According to r²SCAN, delafossite PdCoO2 (R-3m) (-2% uniaxial strain along [0001]) has a mean transverse strain of 0.624 %.

At the r2SCAN+rVV10 level, Ge₄Sb₂S₇ (R3̄m) (uniaxial strain ∥ [11̄00]: -2%) shows a mean transverse strain of 0.555 %.